First-principles data

| Crystal | Space group | Case | Method | Remark | Energy of substitution [eV] |
|---|---|---|---|---|---|
| YbB2 | P6/mmm | Ga substituting for B, 1 in 36 | MS-PBEl | doubtful: it includes the strain energy of another functional's geometry | 0.62 |